First-principles data

NiGaSi₂O₆ [R3] by HSE12 → theoretical bandgap energy 0.00 eV
Sc4Ni6Sn3Ge [Pm] by BEEF-vdW → theoretical bandgap energy 0.00 eV
InSbS2 [Cm] by GW (G₀W₀@HSE06) → theoretical bandgap energy 0.67 eV
Al [I4/mmm], (110) surface, 10.0 Å film by PBEsol → theoretical bandgap energy 0.00 eV [expt.: bulk Al (Fm-3m): band gap = 0 eV (a metal, no gap)]
Y₃Sb₂S(101̄0) slab [P3̄m1], thickness t = 14.4 Å by HSE12s → theoretical bandgap energy 0.00 eV
TaPt2 [I4/mmm] by r2SCAN → theoretical bandgap energy 0.00 eV
α-Ta₂C [P3̄m1] by HSEsol → theoretical bandgap energy 0.00 eV [expt.: band gap = 0 eV (a metal, no gap)]
Cd₄ZnSe₂Te₃(010) slab [Imm2], thickness t = 6.6 Å by r2SCAN → theoretical bandgap energy 1.65 eV
InCu₃Au₄Sn₄(100) slab [C2/m], thickness t = 19.9 Å by HSE06 → theoretical bandgap energy 0.00 eV
CsTiSeS₂(100) slab [P1̄], thickness t = 21.5 Å by HSE06 → theoretical bandgap energy 1.79 eV
Ca₃Au₄Ge₂(001) slab [C2/m], thickness t = 15.9 Å by r2SCAN → theoretical bandgap energy 0.00 eV
ScPdNiGa(110) slab [F4̄3m], thickness t = 8.7 Å by r2SCAN → theoretical bandgap energy 0.00 eV
Al2NP [Cm], (010) surface, 8.7 Å film by HISS → theoretical bandgap energy 2.30 eV
Ba₂MgAu, thin (110)-oriented layer, with a thickness of about 8 Å, orientation given in the ordered crystal's own axes by PBEsol → theoretical bandgap energy 0.00 eV
W₂S₃Te [P2/m] by DD-r2SCANH → theoretical bandgap energy 1.10 eV
YAgTe₂ [P3̄m1] by HSE06 → theoretical bandgap energy 1.24 eV